Cs2Li3GaO4 in Ibam by DFT-r2SCAN => formation enthalpy -1.92 eV/atom
rhombohedral Ga3RhNi3Ge in R3 by DFT-PBEsol => formation enthalpy -0.49 eV/atom
GaAl3O6 in R3 by DFT-r2SCAN => formation enthalpy -2.99 eV/atom
GeSi4O(AsO4)6 in R-3 by DFT-r2SCAN => formation enthalpy -1.85 eV/atom
orthorhombic ThCeAsTe2 in Cmcm by DFT-r2SCAN => formation enthalpy -1.54 eV/atom
orthorhombic LuCs3As2 in Immm by r²SCAN+rVV10 => formation enthalpy -0.58 eV/atom
rhombohedral CdBr2 in R-3m by HSE06+D3 => formation enthalpy -0.99 eV/atom [experiment: CdBr2 (C19, R-3m): formation enthalpy -316.2 kJ/mol (298.15 K)]
rhombohedral Ni15Mo2Sr2 in R-3m by DFT-r2SCAN => formation enthalpy 0.02 eV/atom
orthorhombic AgLiO2 in Cmme by DFT-r2SCAN => formation enthalpy -0.86 eV/atom
orthorhombic SnRbBr3 in Pna2_1 by r²SCAN+rVV10 => formation enthalpy -1.31 eV/atom
tetragonal SnPtPd4P in P4/nmm by DFT-r2SCAN => formation enthalpy -0.47 eV/atom
tetragonal Sn6RhNd2 in I4mm by DFT-r2SCAN => formation enthalpy -0.56 eV/atom
L12 NbZn3 in Pm-3m by DFT-PBE => formation enthalpy -0.16 eV/atom
cubic ThTe in Fm-3m by r²SCAN+rVV10 => formation enthalpy -1.18 eV/atom
tetragonal SnIr2RhB in P4/mbm by DFT-r2SCAN => formation enthalpy -0.19 eV/atom
trigonal Pb2GaPt2 in P-3m1 by DFT-r2SCAN => formation enthalpy -0.35 eV/atom